First-principles data

According to r²SCAN, Pb impurity at the Σ7 (321)[1̄11] symmetric tilt grain boundary of face-centered cubic Au (one solute atom per 0.95 nm²) (remark: this method missed its lab check) has a segregation energy at the most stable site, relative to a substitutional site in bulk Au (negative = favorable segregation) of -0.63 eV.